{"compound": "Cu2LaZn", "space_group": "#62", "method": "r2SCAN meta-GGA", "Drude plasma energy ħΩ_p [eV]": 3.88, "√⟨v_F²⟩ [×10⁵ m/s]": 4.74, "interconnect figure of merit ρλ [×10⁻¹⁶ Ω m²]": 16.5, "lowest plasma frequency ωp [eV]": 2.92, "highest plasma frequency ωp in any direction [eV]": 4.63, "product of resistivity and electron mean free path along the most favourable axis [×10⁻¹⁶ Ω m²]": 12.1}
{"compound": "BiFe2Pd8", "space_group": "#12", "method": "r2SCAN meta-GGA", "Drude plasma energy ħΩ_p [eV]": 3.64, "√⟨v_F²⟩ [×10⁵ m/s]": 3.85, "interconnect figure of merit ρλ [×10⁻¹⁶ Ω m²]": 17.0, "lowest plasma frequency ωp [eV]": 3.33, "highest plasma frequency ωp in any direction [eV]": 4.08, "product of resistivity and electron mean free path along the most favourable axis [×10⁻¹⁶ Ω m²]": 14.7}
{"compound": "Bi5MoZr10", "space_group": "#97", "method": "r2SCAN meta-GGA", "Drude plasma energy ħΩ_p [eV]": 2.20, "√⟨v_F²⟩ [×10⁵ m/s]": 2.25, "interconnect figure of merit ρλ [×10⁻¹⁶ Ω m²]": 25.5, "lowest plasma frequency ωp [eV]": 1.48, "highest plasma frequency ωp in any direction [eV]": 3.19, "product of resistivity and electron mean free path along the most favourable axis [×10⁻¹⁶ Ω m²]": 12.9}
{"compound": "AgLaSr2", "space_group": "#99", "method": "r2SCAN meta-GGA", "Drude plasma energy ħΩ_p [eV]": 1.93, "√⟨v_F²⟩ [×10⁵ m/s]": 2.62, "interconnect figure of merit ρλ [×10⁻¹⁶ Ω m²]": 38.7, "lowest plasma frequency ωp [eV]": 1.14, "highest plasma frequency ωp in any direction [eV]": 2.22, "product of resistivity and electron mean free path along the most favourable axis [×10⁻¹⁶ Ω m²]": 30.4}
{"compound": "Ni9PdSb2", "space_group": "#123", "method": "r2SCAN meta-GGA", "Drude plasma energy ħΩ_p [eV]": 2.73, "√⟨v_F²⟩ [×10⁵ m/s]": 2.16, "interconnect figure of merit ρλ [×10⁻¹⁶ Ω m²]": 17.1, "lowest plasma frequency ωp [eV]": 2.37, "highest plasma frequency ωp in any direction [eV]": 2.89, "product of resistivity and electron mean free path along the most favourable axis [×10⁻¹⁶ Ω m²]": 15.0}
{"compound": "Ga4IrPtSc2", "space_group": "#38", "method": "r2SCAN meta-GGA", "Drude plasma energy ħΩ_p [eV]": 4.43, "√⟨v_F²⟩ [×10⁵ m/s]": 5.08, "interconnect figure of merit ρλ [×10⁻¹⁶ Ω m²]": 13.6, "lowest plasma frequency ωp [eV]": 3.84, "highest plasma frequency ωp in any direction [eV]": 5.13, "product of resistivity and electron mean free path along the most favourable axis [×10⁻¹⁶ Ω m²]": 10.3}
{"compound": "Ta4NbMo3", "space_group": "Pmmm", "method": "r2SCAN meta-GGA", "Drude plasma energy ħΩ_p [eV]": 6.73, "√⟨v_F²⟩ [×10⁵ m/s]": 5.61, "interconnect figure of merit ρλ [×10⁻¹⁶ Ω m²]": 6.85, "lowest plasma frequency ωp [eV]": 5.88, "highest plasma frequency ωp in any direction [eV]": 7.75, "product of resistivity and electron mean free path along the most favourable axis [×10⁻¹⁶ Ω m²]": 5.21}
{"compound": "O2Pa2Se", "space_group": "#164", "method": "r2SCAN meta-GGA", "Drude plasma energy ħΩ_p [eV]": 1.81, "√⟨v_F²⟩ [×10⁵ m/s]": 1.87, "interconnect figure of merit ρλ [×10⁻¹⁶ Ω m²]": 30.0, "lowest plasma frequency ωp [eV]": 1.78, "highest plasma frequency ωp in any direction [eV]": 1.87, "product of resistivity and electron mean free path along the most favourable axis [×10⁻¹⁶ Ω m²]": 29.5}
{"compound": "Ni2Pt8Rh", "space_group": "#2", "method": "r2SCAN meta-GGA", "Drude plasma energy ħΩ_p [eV]": 3.88, "√⟨v_F²⟩ [×10⁵ m/s]": 2.75, "interconnect figure of merit ρλ [×10⁻¹⁶ Ω m²]": 10.6, "lowest plasma frequency ωp [eV]": 3.56, "highest plasma frequency ωp in any direction [eV]": 4.16, "product of resistivity and electron mean free path along the most favourable axis [×10⁻¹⁶ Ω m²]": 9.45}
{"compound": "Bi3Te4", "space_group": "Cmmm", "method": "r2SCAN+rVV10", "Drude plasma energy ħΩ_p [eV]": 5.24, "√⟨v_F²⟩ [×10⁵ m/s]": 9.78, "interconnect figure of merit ρλ [×10⁻¹⁶ Ω m²]": 19.1, "lowest plasma frequency ωp [eV]": 5.03, "highest plasma frequency ωp in any direction [eV]": 5.46, "product of resistivity and electron mean free path along the most favourable axis [×10⁻¹⁶ Ω m²]": 18.6}
{"compound": "Ca2Ga3MgPt2", "space_group": "#8", "method": "r2SCAN meta-GGA", "Drude plasma energy ħΩ_p [eV]": 4.22, "√⟨v_F²⟩ [×10⁵ m/s]": 5.76, "interconnect figure of merit ρλ [×10⁻¹⁶ Ω m²]": 17.1, "lowest plasma frequency ωp [eV]": 3.06, "highest plasma frequency ωp in any direction [eV]": 4.95, "product of resistivity and electron mean free path along the most favourable axis [×10⁻¹⁶ Ω m²]": 12.1}
{"compound": "P2PdTi2", "space_group": "#194", "method": "r2SCAN meta-GGA", "Drude plasma energy ħΩ_p [eV]": 2.35, "√⟨v_F²⟩ [×10⁵ m/s]": 3.26, "interconnect figure of merit ρλ [×10⁻¹⁶ Ω m²]": 31.7, "lowest plasma frequency ωp [eV]": 2.34, "highest plasma frequency ωp in any direction [eV]": 2.35, "product of resistivity and electron mean free path along the most favourable axis [×10⁻¹⁶ Ω m²]": 30.5}